First-principles data

Crystal, System, Theory, Remark, Molecular adsorption energy (negative if bound) [eV]
"dehydrated amorphous SiO2 with 1.4 free OH groups per nm² and strained, exposed Si atoms", "tetrakis(dimethylamido)hafnium adsorbed on a full inhibitor layer of butanethiol (bound by BuSH → C4H9S* + H*; 0.7 per nm²), in-plane cell area 1.45 nm²", HSE06-D3(BJ)//r²SCAN+rVV10, not checked against measurements; one patch of a glass that a learned potential made; the slab has a lower form, -2.16